First-principles data

- free-standing ZrO2(111) (cubic P-43m parent phase, thickness of 5 cation layers), with 1 HF taken up on each face per 45 Å² cell: one-shot HSE06 on r2SCAN+rVV10 orbitals and geometries (remark: not checked against measurements) total energy of the corresponding bulk phase relative to the bulk m-phase (P21/c) 126.6 meV per cation
- substrate-free Hf0.5Zr0.5O2 film with a thickness of 6 cation layers, cut parallel to the (001) plane of the polar Pca21 crystal, polar axis c, Hf and Zr in alternate planes, with 2 NH3 taken up on each face per 26 Å² cell, faces named by its polarization as cut: PBEsol on r2SCAN+rVV10 geometries (remark: not checked against measurements) total energy of the corresponding bulk phase relative to the bulk m-phase (P21/c) 55.8 meV per cation
- free-standing (101)-oriented film of polar orthorhombic HfO2 (Pmn21, 2 cation layers thick), indexed on a 3.4 × 5.1 × 3.8 Å cell, bare, faces named by its polarization as cut: r2SCAN on r2SCAN+rVV10 geometries (remark: not checked against measurements) total energy of the corresponding bulk phase relative to the bulk m-phase (P21/c) 125.0 meV per cation